Calculated properties

compound  space group  method  remark  result
Nb8Mn12Be3Zn  P2/m  GGA-PBEsol  -  volume 12.5 Å³ per atom
O6 Re2 Ru1  Pbcn  r2SCAN meta-GGA  -  volume 10.3 Å³ per atom
Ta2S5  C2/m  r2SCAN+rVV10  -  energy of formation -1.05 eV per atom
Ge1 Hf1 O6 Zn2  P21/c  r2SCAN meta-GGA  -  density 6.52 g/cm³; energy above competing phases 42 meV/atom; cohesive energy 5.35 eV/atom
LiMnO2  Pmmn  HSE06 hybrid DFT  -  computed band gap 3.46 eV
Cr(BF4)F2  R3m  r2SCAN+U  -  density 2.65 g/cm³; energy above competing phases 86 meV/atom
Ca1 H6 Y2  Immm  r2SCAN meta-GGA  -  volume 12.1 Å³ per atom
Ba1 Cu1 Fe1 O5 Y1(101) surface  P4mm  r2SCAN+U  may be polar  surface energy 1.43 J/m²